Computed values

crystal  symmetry  case  functional  remark  result
Nb2Ni3Co  R-3m  -  optB88-vdW  -  electronic DOS in a window of about ±0.2 eV centered on the Fermi energy 1.644 states/eV per atom
Cr2Ta2C3  C2/m  +2% biaxial strain in the (010) plane  DFT (r2SCAN)  -  electronic DOS in a window of about ±0.2 eV centered on the Fermi energy 0.460 states/eV per atom; E_strained − E_unstrained 15.01 meV atom⁻¹; average in-plane normal stress (+ tensile, − compressive) 10.77 GPa
MgIn3  Pm-3m  -  DFT (r2SCAN)  -  electronic DOS in a window of about ±0.2 eV centered on the Fermi energy 0.354 states/eV per atom; unscreened plasma energy averaged over polarisation directions 8.714 eV; direction-averaged ρλ 9.811 10⁻¹⁶ Ω m²
TiNbCu2Si4  P4mm  -  DFT (LDA)  -  electronic DOS in a window of about ±0.2 eV centered on the Fermi energy 0.226 states/eV per atom
Ti3Ga5  Pmmm  -  DFT (PBEsol)  -  electronic DOS in a window of about ±0.2 eV centered on the Fermi energy 0.515 states/eV per atom; arithmetic mean of the Voigt and Reuss shear moduli 74.46 GPa; aggregate Young's modulus Y (VRH) 184.7 GPa; VRH Poisson's ratio 0.240; polycrystalline longitudinal elastic wave velocity v_l 5.686 km s⁻¹; transverse elastic wave velocity in the polycrystal 3.325 km s⁻¹
ZrNi3Si2  P6/mmm  -  AM05  -  electronic DOS in a window of about ±0.2 eV centered on the Fermi energy 1.126 states/eV per atom; largest single-site spin moment (m_max) 0.000 μ_B
HfV3N4  Pmm2  -  DFT (r2SCAN)  -  electronic DOS in a window of about ±0.2 eV centered on the Fermi energy 0.513 states/eV per atom
Pt3Ni2Au  P4/mmm  -  HISS  -  electronic DOS in a window of about ±0.2 eV centered on the Fermi energy 0.305 states/eV per atom; spin polarisation near the Fermi level -22.10 %; largest single-site spin moment (m_max) 1.445 μ_B
Au3In  Pmm2  -  hybrid DFT (HSE06)  -  electronic DOS in a window of about ±0.2 eV centered on the Fermi energy 0.237 states/eV per atom; Fermi velocity averaged over the Fermi surface 13.49 10⁵ m/s
Sc2RuNi  Fm-3m  -  vdW-DF3-opt1  -  electronic DOS in a window of about ±0.2 eV centered on the Fermi energy 0.437 states/eV per atom; Fermi velocity averaged over the Fermi surface 4.343 10⁵ m/s
Hf2SSe2Te  P3m1  -  DFT (r2SCAN)  -  electronic DOS in a window of about ±0.2 eV centered on the Fermi energy 0.125 states/eV per atom
VMo2  C2/m  -  DFT (LDA)  -  electronic DOS in a window of about ±0.2 eV centered on the Fermi energy 0.573 states/eV per atom
TiV2SiC4  P3m1  -  DFT (r2SCAN)  -  electronic DOS in a window of about ±0.2 eV centered on the Fermi energy 0.463 states/eV per atom
Hf3Te2  I4/mmm  +3% uniaxial strain along [100]  r2SCAN+rVV10  -  electronic DOS in a window of about ±0.2 eV centered on the Fermi energy 0.427 states/eV per atom; E_strained − E_unstrained 6.523 meV atom⁻¹; stress along the uniaxial loading direction (positive for tension) 3.005 GPa
Zn2PtAg  P4/mmm  -  LAK  -  electronic DOS in a window of about ±0.2 eV centered on the Fermi energy 0.263 states/eV per atom
Sr6AlFeO2  Fm-3m  -1.5% uniaxial strain along [111], other dimensions held  BEEF-vdW  -  electronic DOS in a window of about ±0.2 eV centered on the Fermi energy 0.985 states/eV per atom; spin polarisation near the Fermi level -87.57 %; largest single-site spin moment (m_max) 2.803 μ_B
HfPdCuSi2  I-4m2  -  hybrid DFT (HSE06)  -  electronic DOS in a window of about ±0.2 eV centered on the Fermi energy 0.200 states/eV per atom; arithmetic mean of the Voigt and Reuss shear moduli 73.74 GPa; aggregate Young's modulus Y (VRH) 192.9 GPa; elastic stiffness constant C11 223.2 GPa; elastic stiffness constant C12 135.0 GPa; elastic stiffness constant C13 131.2 GPa
NiPtAl2  Fm-3m  on the lattice of NiCuAl2  DFT (r2SCAN)  -  electronic DOS in a window of about ±0.2 eV centered on the Fermi energy 0.351 states/eV per atom; Fermi velocity averaged over the Fermi surface 8.524 10⁵ m/s; largest single-site spin moment (m_max) 0.000 μ_B; unscreened plasma energy averaged over polarisation directions 7.702 eV; direction-averaged ρλ 7.575 10⁻¹⁶ Ω m²
NbWGeC3  P3m1  -  hybrid DFT (HSE06)  -  electronic DOS in a window of about ±0.2 eV centered on the Fermi energy 0.278 states/eV per atom; arithmetic mean of the Voigt and Reuss shear moduli 88.47 GPa; aggregate Young's modulus Y (VRH) 234.2 GPa; elastic stiffness constant C11 371.3 GPa; elastic stiffness constant C12 128.1 GPa; elastic stiffness constant C13 142.5 GPa
AuBPAs  Pmm2  -  rev-vdW-DF2  -  electronic DOS in a window of about ±0.2 eV centered on the Fermi energy 0.202 states/eV per atom; Fermi velocity averaged over the Fermi surface 7.141 10⁵ m/s
SrMgAl4  P6/mmm  -2% uniaxial strain along [11-20]  DFT (PBEsol)  -  electronic DOS in a window of about ±0.2 eV centered on the Fermi energy 0.491 states/eV per atom
HfNi2Si2  I4/mmm  -  HSE12s+SOC  -  electronic DOS in a window of about ±0.2 eV centered on the Fermi energy 0.331 states/eV per atom
LaYCo  Immm  at 6 GPa  DFT (r2SCAN)  doubtful: the average over energy may be far from the value at the Fermi level itself, and can even change the other way  electronic DOS in a window of about ±0.2 eV centered on the Fermi energy 0.809 states/eV per atom
Ru2NiAl3  P4/mmm  -  hybrid DFT (HSE06)  -  electronic DOS in a window of about ±0.2 eV centered on the Fermi energy 0.262 states/eV per atom
InAl2NSb2  Cm  -  HSE03  -  electronic DOS in a window of about ±0.2 eV centered on the Fermi energy 0.211 states/eV per atom
In2Ga2N3Sb  R3m  -  DFT (LDA)  -  electronic DOS in a window of about ±0.2 eV centered on the Fermi energy 0.148 states/eV per atom
ZrV2N  P4/nmm  -  DFT (r2SCAN)  -  electronic DOS in a window of about ±0.2 eV centered on the Fermi energy 0.809 states/eV per atom
hcp Cd  P63/mmc  -1.5% uniaxial strain along [11-20]  DFT (LDA)  -  electronic DOS in a window of about ±0.2 eV centered on the Fermi energy 0.250 states/eV per atom; unscreened plasma energy averaged over polarisation directions 8.128 eV; direction-averaged ρλ 11.52 10⁻¹⁶ Ω m²; stress along the uniaxial loading direction (positive for tension) -1.119 GPa
W3VN4  P3m1  -  DFT (PBEsol)  -  electronic DOS in a window of about ±0.2 eV centered on the Fermi energy 0.731 states/eV per atom; spin polarisation near the Fermi level 2.33 %; largest single-site spin moment (m_max) 0.141 μ_B
La2Co2PbSi  P4mm  -  DFT (LDA)  -  electronic DOS in a window of about ±0.2 eV centered on the Fermi energy 0.992 states/eV per atom; spin polarisation near the Fermi level -7.85 %; largest single-site spin moment (m_max) 0.733 μ_B
TiZn3  P6_3/mmc  on the lattice of ZrZn3  MS2  -  electronic DOS in a window of about ±0.2 eV centered on the Fermi energy 0.579 states/eV per atom
V4CrFe  P4/mmm  +2% biaxial strain in the (001) plane, other dimensions held  hybrid DFT (HSE06)  -  electronic DOS in a window of about ±0.2 eV centered on the Fermi energy 0.461 states/eV per atom; E_strained − E_unstrained 17.26 meV atom⁻¹; average in-plane normal stress (+ tensile, − compressive) 10.76 GPa